Simulation summary

When 3R-NbS2 (R3m) is calculated with PBE+D3(BJ), the density of states within about 0.2 eV of the Fermi level is 0.864 states/eV per atom and the mean Fermi velocity is 2.471 10⁵ m/s.